Formula, Case, Functional, Remark, Result
bulk GaAs (F-43m) in which Se substitutes for 6.25% of the As (N_Se = 1.4×10²¹ cm⁻³), "neutral dopants in a periodic supercell, undoped r2SCAN lattice parameters, without SOC", LAK on r2SCAN geometries, the same calculation in HSE06 missed its lab check, rigid-band blue shift of the absorption edge of the undoped host at the same electron density 0.758 eV; rigid-band conductivity effective mass of the pure host at the same free-electron density 0.249 m₀; unscreened plasma energy of the undoped host in the rigid-band approximation at the same electron concentration 2.76 eV
bulk GaN (P63mc) in which beryllium occupies 6.25% of the gallium positions (impurity density 2.7×10²¹ cm⁻³), "neutral dopants in a periodic supercell, undoped r2SCAN lattice parameters, without SOC", DFT (r2SCAN), the same calculation in HSE06 missed its lab check; the Fermi level is uncertain, energy upshift ΔE of the fundamental absorption edge 0.489 eV
"Cl-doped β-Ga2O3 (C2/m, 1.67% of O sites substituted, 9.5×10²⁰ cm⁻³)", "periodic array of neutral dopants, site beside 3 Ga (1 of them tetrahedral), at the undoped r2SCAN lattice, no spin-orbit coupling", TASK on r2SCAN geometries, the same calculation in HSE06 missed its lab check, rigid-band blue shift of the absorption edge of the undoped host at the same electron density 0.982 eV; rigid-band conductivity effective mass of the pure host at the same free-electron density 0.438 m₀; unscreened plasma energy of the undoped host in the rigid-band approximation at the same electron concentration 1.73 eV
heavily doped InP (F-43m) with 3.7% substitution of P by Ge ([Ge] = 7.3×10²⁰ cm⁻³), "periodically arranged neutral impurities, cell dimensions from r2SCAN+rVV10 for the undoped crystal, no spin-orbit interaction", TASK on r2SCAN geometries, the same calculation in HSE06 missed its lab check, optical band gap widening of the undoped host with the same number of holes in the rigid-band model 0.368 eV; Drude effective mass for an equal density of holes in the rigid bands of the undoped host 0.500 m₀; bare plasma energy for the same number of holes in the rigid bands of the undoped host 1.42 eV